Calculated properties

Compound & Symmetry & System & Method & Enthalpy difference with respect to the I$\bar{4}$2d structure [meV atom⁻¹] \\
\hline
HgSiN$_{2}$ & R$\bar{3}$m, #166 & at 2.5 GPa & DFT-PBE & 435.4 \\